Compound  Symmetry  Case  experimental value  Functional  Remark  Result
GePb<sub>3</sub>  No. 59  -  -  r2SCAN  -  energy of formation 0.2 eV/atom
Ca<sub>2</sub>LaYGa<sub>4</sub>Si<sub>4</sub>  No. 12  -  -  HSE06  -  density of states within about 0.4 eV of the Fermi level 0.292 states/eV per atom
Ba<sub>3</sub>GeAlSn<sub>2</sub>  No. 44  [100] axis strained uniaxially by -4.5%  -  r2SCAN+D3(BJ)  -  density of states within about 0.2 eV of the Fermi level 0.496 states/eV per atom; energy relative to the unstrained cell 15.50 meV/atom; uniaxial stress, positive in tension -3.276 GPa
Bi<sub>2</sub>O<sub>2</sub>Te  No. 139  -  -  PBEsol  -  density of states within about 0.2 eV of the Fermi level 0.058 states/eV per atom; shear modulus (Hill average) 38.13 GPa; Young's modulus (Hill average) 98.77 GPa; elastic constant C11 146.2 GPa; elastic constant C12 74.94 GPa; elastic constant C13 49.32 GPa
NaCaLuH<sub>6</sub>  No. 174  +1.6% equibiaxial strain in (11-20)  -  r2SCAN+rVV10  -  calculated smallest direct gap 4.035 eV
Rb<sub>3</sub>FeO<sub>4</sub>  No. 139  -  -  PBEsol  -  volume 19 Å³/atom
TiMnTe<sub>4</sub>  No. 164  -  -  vdW-DF-cx  -  density of states within about 0.2 eV of the Fermi level 0.654 states/eV per atom; spin polarisation near the Fermi level -5.61 %; largest spin moment on one atom 2.963 μB
Nb<sub>2</sub>AuAl<sub>3</sub>  No. 166  -  -  r2SCAN  -  volume 16 Å³/atom
TiPt<sub>2</sub>S<sub>2</sub>Se<sub>4</sub>  No. 156  -  -  rev-vdW-DF2  doubtful: it includes the strain energy of another functional's geometry  energy of formation -0.7 eV/atom
AuCu<sub>5</sub>  No. 59  [001] axis strained uniaxially by +0.75%  -  r2SCAN  -  density of states within about 0.4 eV of the Fermi level 0.284 states/eV per atom; energy relative to the unstrained cell 0.204 meV/atom; uniaxial stress, positive in tension 0.944 GPa
FeRh2Ge  Fm-3m  on the lattice of FeCo2Ge  unstrained FeRh2Ge (L21 type, tetragonally distorted, I4/mmm): saturation moment per atom 0.547 μB (77 K, in 3 kOe field, may be unsaturated)  EV93  -  net moment 0.9 μB/atom
Ag<sub>4</sub>PbBi  No. 216  -  -  SevenNet-l3i5 (machine-learned potential)  -  shear modulus (Hill average) 11.32 GPa; Young's modulus (Hill average) 32.10 GPa; elastic constant C11 76.65 GPa; elastic constant C12 59.26 GPa; elastic constant C44 13.51 GPa; Poisson's ratio (Hill average) 0.418